{"formula": "MnP2S6", "sg": "C2", "xc": "r2SCAN+rVV10 and HSE06", "remark": "signs depend on the cell's orientation", "d14 coefficient [pC/N]": -1.2, "d16 coefficient [pC/N]": -3.9, "d21 coefficient [pC/N]": -1.9, "d22 coefficient [pC/N]": 2.0, "d23 coefficient [pC/N]": -0.6, "d25 coefficient [pC/N]": -2.7}